{"formula": "Ta6Au7C4", "sg": "R-3m", "xc": "r²SCAN", "ΔEf [eV/atom]": -0.4}
{"formula": "Mg3Al2Si3O12", "sg": "Ia-3d", "xc": "r²SCAN", "ΔEf [eV/atom]": -3.1, "observed": "formation enthalpy = -6286.5 kJ/mol (pyrope, 298 K)"}
{"formula": "Na2Mg2NiGa4Al18Ti2O41", "sg": "R3m", "xc": "r²SCAN", "ΔEf [eV/atom]": -3.0}
{"formula": "La4YON4", "sg": "R-3m", "xc": "r2SCAN+rVV10", "ΔEf [eV/atom]": -2.0}
{"formula": "Sr5Ir4As4Br2F4", "sg": "I4mm", "xc": "r2SCAN+rVV10", "ΔEf [eV/atom]": -2.1}
{"formula": "Ba5Mo4SbO8F21", "sg": "P1", "xc": "r²SCAN", "ΔEf [eV/atom]": -3.1}
{"formula": "NbO(PO4) (niobyl phosphate)", "sg": "Cmc21", "xc": "r²SCAN", "ΔEf [eV/atom]": -2.7}
{"formula": "Ni11RuP4", "sg": "P1", "case": "spin-restricted", "xc": "r²SCAN", "ΔEf [eV/atom]": -0.4}
{"formula": "B2AsP", "sg": "P3m1", "xc": "r²SCAN", "ΔEf [eV/atom]": -0.3}
{"formula": "Pd5InAl2", "sg": "Pbam", "xc": "r2SCAN+rVV10", "ΔEf [eV/atom]": -0.7}
{"formula": "K2HfMo3Se6S2", "sg": "P-6m2", "xc": "r2SCAN+rVV10", "ΔEf [eV/atom]": -1.1}
{"formula": "Ir2(SO4)3 (iridium(III) sulfate)", "sg": "P21/c", "xc": "HSE", "ΔEf [eV/atom]": -1.1}